DFT results

r2SCAN meta-GGA predicts that the (110) face of tetragonal Pd5CuIn4 intermetallic [P4/mmm] (4.5 Å thick) has a work function of 4.50 eV.
DFT-LDA predicts that the (11-20) surface of AgCu2 [P-3m1] (6.7 Å film) has a work function of 4.50 eV.
HSE06 hybrid DFT predicts that the (100) face of tetragonal strontium palladium arsenide Sr2Pd4As3 [I-4m2] (8.5 Å thick) has a work function of 3.83 eV.
HSE06 hybrid DFT gives the (10-10) face of layered LiMoO2 [R-3m] (6.4 Å thick) a work function of 4.02 eV.
optPBE-vdW gives the (11-20) surface of Ta2NbWC3 [R3m] (6.2 Å film) a work function of 4.22 eV.
r2SCAN meta-GGA gives a (100) slab of Sr4Sb2N (about 10 Å thick, orientation given in the ordered crystal's axes, with arsenic in place of the outermost antimony) a work function of 3.29 eV.
HSE06 hybrid DFT gives the (100) face of tetragonal LaZr2Ga2 intermetallic [I4/mmm] (4.3 Å thick) a work function of 3.21 eV.
N12 predicts that the (10-10) surface of CaPd2NiGa4 [R-3m] (6.0 Å film) has a work function of 3.77 eV.
DFT (PBEsol) gives the (110) surface of RhGaSb [F-43m] (10.8 Å film) a work function of 4.67 eV.
DFT (PBEsol) gives the (10-10) face of trigonal silver chromium titanium selenide Ag2Cr2TiSe6 [P-31m] (10.8 Å thick) a work function of 4.99 eV.
HISS gives the (10-11) face of rhombohedral Sc4Co2Cu intermetallic [R-3m] (11.2 Å thick) a work function of 3.01 eV.
DFT (PBEsol) gives the (110) face of cubic ScZrRuIr intermetallic [F-43m] (4.5 Å thick) a work function of 4.03 eV.
r2SCAN meta-GGA predicts that the (0001) face of hexagonal molybdenum indium sulfide Mo3InS3 [P6_3/m] (11.1 Å thick) (remark: doubtful: the cells may differ in a second way, such as a distortion that only some of them made, so their differences needn't come from the stated change) has a work function of 4.64 eV.
HSE06 hybrid DFT gives the (110) face of tetragonal Sc4PdGa3 intermetallic [P4/mmm] (9.4 Å thick) (remark: doubtful: the k-mesh, or the interpolation on it, may be too coarse) a work function of 3.88 eV.
DFT (PBEsol) gives the (100) face of tetragonal hafnium titanium boride HfTiB4 [I-4m2] (9.5 Å thick) a work function of 4.65 eV.
r2SCAN meta-GGA gives the (100) face of orthorhombic SrCo2GeN [Cmcm] (5.8 Å thick) a work function of 3.69 eV.
DFT (PBEsol) predicts that the (10-10) face of rhombohedral magnesium vanadium nitride MgVN2 [R-3m] (4.2 Å thick) has a work function of 4.37 eV.
TASK predicts that a (0001) slab of lithium (Li) (~15 Å thick, outermost Li replaced by Mg) has a work function of 3.84 eV.
DFT-LDA predicts that the (101) surface of Nb2Cu [I4/mcm] (9.5 Å film) has a work function of 4.41 eV.
DFT (PBEsol) predicts that the (010) face of orthorhombic Sc5SbSe4 [Immm] (9.7 Å thick) has a work function of 3.25 eV.
MS1 predicts that the (001) face of orthorhombic palladium gallium germanide Pd8GaGe2 [Immm] (11.6 Å thick) has a work function of 4.80 eV.
DFT (PBEsol) gives a (001) film of ScHfAg (about 12 Å thick ({001} on the underlying tetragonal axes), with Li for the outermost Sc) a work function of 3.68 eV.
DFT (PBEsol) predicts that the (110) surface of Fe4Rh5Zn [P4/mmm] (4.2 Å film) has a work function of 4.90 eV.
BEEF-vdW predicts that a sheet of TaGeTe4 has a work function of 4.63 eV.